Computed values

| formula | system | method | remark | result |
|---|---|---|---|---|
| CH₃CCC(CH₃)O on the (110) surface of molybdenum | - | rev-vdW-DF2 | - | shortest bond from adsorbate C to surface Mo 2.13 Å; shortest bond from adsorbate O to surface Mo 2.17 Å; longest C-C bond length within the adsorbate 1.52 Å; C-O bond length within the adsorbate 1.44 Å |
| methylated amorphous SiO2 (a model of SiOCH), with 2.8 Si-CH3 and 1.4 OH per nm² | reaction O-H* + SiPh(OMe)3 → O-SiPh(OMe)2* + MeOH (SiPh(OMe)3 = trimethoxy(phenyl)silane), 1.45 nm² cell | r2SCAN+rVV10 | this method missed its lab check on barriers; one patch of a glass that a learned potential made; the slab may have a lower form | activation barrier (from the adsorbed state) 1.29 eV; transition-state energy (relative to the separated reactants) 0.16 eV |
| amorphous InGaZnO₄ with a low mass density of 5.53 g cm⁻³ | O atom (bonded to 1 In, 1 Ga and 1 Zn; 2.62 Å from the defect) at an O vacancy holding two H (charge 0; as two H on metals; the missing O was bonded to 2 In and 1 Zn; nearest metals In at 2.0 Å, Zn at 2.1 Å, In at 2.1 Å, Zn at 3.6 Å and Zn at 3.6 Å) | LAK on r2SCAN geometries | such values missed their lab check; a learned potential made the glass | quadrupole coupling C_Q of ¹⁷O 3.89 MHz |
| amorphous HfO2 with 6.7 OH per nm² | tetrakis(dimethylamido)hafnium adsorbed on a full inhibitor layer of chlorotrimethylsilane (bound by SiMe3Cl + H* → SiC3H9* + HCl; 2.5 per nm²), less one molecule per cell,, 1.19 nm² cell, gas at 10 Pa | transition-state theory on optB88-vdW//r2SCAN+rVV10 | not checked against measurements; one patch of a glass that a learned potential made; with estimated vibrations | log10 of the equilibrium fractional coverage by the intact molecule, ignoring reactions (250 °C) -2.9 |